First-principles data

Compound	Symmetry	Case	Method	Calculated bandgap energy [eV]
trigonal Mg2Cd2Nb2O9	P-3c1	-	HSE06	3.92
MgP4	P21/c	-	HSE06	1.20
Rb2NaYI6	Fm-3m	-	HSE06	4.13
monoclinic NaAlVO4F	C2/c	-	HSE06	4.80
rhombohedral K2PbW2O8	R-3m	-	HSE06	5.04
hexagonal Rb3KTe4	P-6m2	-	r2SCAN	0.63
PbTiO3	R3m	-	HSE06	3.55
trigonal ScGaHfS5	P-3m1	-	r²SCAN+rVV10	0.86
trigonal K2Ca(CO3)2	P-3m1	-	HSE06	6.02
orthorhombic Cs2TeS2	Cmc2_1	-	r²SCAN+rVV10	1.51
orthorhombic CdAlSbTe	Pmn2_1	-	DD-r²SCANH with spin-orbit coupling	1.79
orthorhombic InBF4	Cmcm	-	HSE06	5.32
orthorhombic GeNF	Pca2_1	-	HSE06	4.69
CaWO4	P2/c	-	HSE06	4.91
Li3Ta2VO9	P3c1	-	DD-r²SCANH with spin-orbit coupling	4.28
tetragonal Mg3Zn2O5	I4/mmm	-	an optimally tuned hybrid with spin-orbit coupling	5.26
V2OBr4	C2/m	-	HSE06	0.00
Ta2Si2C3P2	P-3m1	-	r²SCAN+rVV10	0.00
orthorhombic NaAuTe	Pnma	start: r²SCAN	GW (G₀W₀@r²SCAN)	2.44
ilmenite-type ZnGeO3	R-3	-	DD-RSH-CAM with spin-orbit coupling	5.86
tetragonal PbSO4	I4_1/a	-	HSE06	5.42
Y4PtTe3	Pm-3m	-	PBEsol	0.00
trigonal Na7Li2Ca3O4	P-3m1	-	r2SCAN	0.00
rhombohedral HfSeS	R3m	-	r²SCAN+D4	0.97